When O_i in a-In-Ga-Zn-O (In:Ga:Zn = 2:1:2) (at a site where it rests at charge 0 as a peroxide ion, with O bonded to Ga at 2.12 Å, In at 2.23 Å, and O bonded to Ga at 1.94 Å, Zn at 1.97 Å) is calculated with r2SCAN (remark: a learned potential made the glass; not checked against measurements, and a related check on crystals missed; the RPA puts such levels lower in energy; one site in one model), the (0/2−) thermodynamic transition level below the conduction band edge is 0.83 eV.

When the gas-phase dissociative electron attachment e⁻ + AuMe(PF3) → AuMe + PF3⁻ is calculated with CCSD(T)//ωB97X-D3(BJ) (remark: not checked against measurements), the thermochemical threshold E_th(0 K) is 1.87 eV.

When a substitutional bismuth impurity at the indium site (Bi_In) in cubic In2O3 (charge +1, spin 1/2, on the In site with 6 O at a mean 2.19 Å, about C2 symmetry, nucleus: In with 6 O at 2.12 to 2.26 Å, 3.42 Å from the atom with the most spin, mean of 2 alike) is calculated with HSE06 (remark: the sign means little, as η is near 1), the ¹¹⁵In nuclear quadrupole coupling constant is -84.0 MHz and the EFG asymmetry parameter η is 0.93.

We ran rev-vdW-DF2 on the reaction Al(EtCp)Cl* → AlCl* + (EtCp)* on Al/Ru-terminated RuAl(110) and found that its breaking Al-C bond distance at the TS is 2.68 Å, its rigid-slab imaginary frequency at the first-order saddle point, given as a positive number is 120 1/cm, its net charge on the adsorbate at the saddle point (Bader partitioning) is 0.11 e and its ΔZPE‡ (forward) is -0.01 eV.

When an interstitial copper atom (Cu_i) in alpha-MoO3 is calculated with DD-RSH-CAM (remark: a lower state may be missing; less sure for a partly filled d or f shell; a charge may not be stable; a less sure level; this method missed its lab check), the (2+/0) thermodynamic transition level above the valence band edge is 3.97 eV, the (2+/0) thermodynamic transition level below the conduction band edge is 0.69 eV, the acceptor ionization energy (0/1−) is 4.18 eV and the (0/1−) thermodynamic transition level below the conduction band edge is 0.47 eV.

We ran HSE06 on r²SCAN geometries on cubic SrTiO3 (Pm-3m) with F on 4.17% of the O sites (2.1×10²¹ cm⁻³) (periodic array of neutral dopants, at the undoped r2SCAN lattice, no spin-orbit coupling) (remark: not checked against measurements; forms that distort the whole host were lower) and found that its Fermi level position above the conduction band edge of the undoped host in the rigid-band approximation (RBA) at the same electron count is 0.242 eV and its Fermi-level density of states N(E_F) for the same number of electrons in rigid host bands is 1.5e+22 per eV per cm³.

When a C atom (bonded to 3 H and C; one of 6 alike) of intact adsorbed La(iPrCp)3 on α-cristobalite SiO2(101) slab with single (Q3) silanols at a coverage of 4.9 nm⁻² (coverage 0.61 per nm²) is calculated with HSE06 ΔSCF on r²SCAN+rVV10 geometries (remark: not checked against measurements), the core-level C 1s binding-energy shift (relative to C bonded to 3 H and C in gaseous La(iPrCp)3, a mean over 6 such atoms) is -0.41 eV.

We ran rev-vdW-DF2 on CHCHCHCHCCH* → CHCHCHCH* + CHC* on Hf/N-terminated HfN(100) (remark: a much lower path may exist) and found that its C···C distance in the TS, breaking bond is 2.08 Å, its rigid-slab imaginary frequency at the first-order saddle point, given as a positive number is 205 1/cm, its net charge on the adsorbate at the saddle point (Bader partitioning) is -2.32 e and its ΔZPE‡ (forward) is -0.07 eV.

When a surface O atom (bonded to H and 2 Hf; donating an H bond to O; 0.2 Å above the adsorbate-free surface's top heavy atom) beside reacted H2O (split into OH (on Hf) and H (on O)) on pristine surface of amorphous HfO2 (coverage 0.84 per nm²) is calculated with r²SCAN on r²SCAN+rVV10 geometries (remark: one small patch, and a learned potential made the glass; other products may be lower), the net Bader charge of the oxygen atom in the ground state is -1.36 e and the q_Bader(O) with the core hole (hole charge included) is -0.85 e.

We ran HSE06+D3(BJ) on an interstitial H atom close to the interface of amorphous Al2O3 with single-layer MoS2 (0.4 Å into the monolayer MoS2 from interface 2, bonded to 1 S at charge +1, bonded to 1 S at charge -1) (remark: one site in one model; this method missed its lab check) and found that its defect effective U parameter centered on charge state 0 is 0.19 eV.

When H3O⁺-assisted cleavage of the Si–O bond by HF in water for the SiH(GeH3)2-OH cluster model of SiGe (3 further explicit waters, etchant at 1 mol/L, its parts already together, associative path) is calculated with ωB97M-V/SMD//B3LYP-D4 (remark: this method missed its lab check), the activation free energy at 25 °C (largest rise from the reactants or any earlier minimum) is 43.8 kJ/mol and the log10 k (Eyring, per bond, k in s⁻¹, 25 °C, 1 M preassociated etchant) is 5.1.

We ran optB88-vdW//rev-vdW-DF2 on the reaction Ni(PF3)* → Ni* + PF3* on Ni-terminated δ-Ni2Si(100) (axes b < a < c) precovered with 1.9 PF3 per nm² (1.05 nm² cell) (remark: the same calculation in rev-vdW-DF2 missed its lab check on clean surfaces' barriers; the clean surface's value is doubtful) and found that its coverage-induced shift of the transition-state energy from its clean-surface value, both relative to the gas phase is 0.18 eV.